First-principles data

Crystal; Space group; Case; Functional; Remark; Result
Zn3MgSe4; P-43m; N_i defect, atomically ordered alloy; DD-RSH-CAM; "a lower state may be missing; this method missed its lab check on levels"; "zero phonon line (hole capture at charge -1) 2.28 eV; relaxation energy (hole capture at charge -1) 1.09 eV; mean phonon energy (hole capture at charge -1) 31 meV; classical barrier to nonradiative capture (hole capture at charge -1) 0.32 eV; emission peak if radiative (hole capture at charge -1) 1.18 eV; emission width at 300 K (hole capture at charge -1) 0.59 eV"
ZnMgO2; Pmc2_1; Bi_Zn defect, atomically ordered alloy; DD-RSH-CAM; -; "zero phonon line (electron capture at charge +2) 3.60 eV; relaxation energy (electron capture at charge +2) 0.90 eV; mean phonon energy (electron capture at charge +2) 72 meV; lower bound on the Huang Rhys factor (electron capture at charge +2) 12.5; classical barrier to nonradiative capture (electron capture at charge +2) 2.03 eV; emission peak if radiative (electron capture at charge +2) 2.71 eV"
Al5Y3O12 garnet; -; Br_O defect; hybrid DFT (HSE06); "a lower state may be missing; this method missed its lab check on levels"; "zero phonon line (electron capture at charge +2) 5.26 eV; relaxation energy (electron capture at charge +2) 1.43 eV; mean phonon energy (electron capture at charge +2) 64 meV; classical barrier to nonradiative capture (electron capture at charge +2) 2.55 eV; emission peak if radiative (electron capture at charge +2) 3.82 eV; emission width at 300 K (electron capture at charge +2) 0.78 eV"
cubic Y2O3; Ia-3; Ni_i defect; DD-RSH-CAM; "a lower state may be missing; this method missed its lab check on levels"; "zero phonon line (hole capture at charge +1) 5.06 eV; relaxation energy (hole capture at charge +1) 2.03 eV; emission peak if radiative (hole capture at charge +1) 3.03 eV; emission width at 300 K (hole capture at charge +1) 0.85 eV"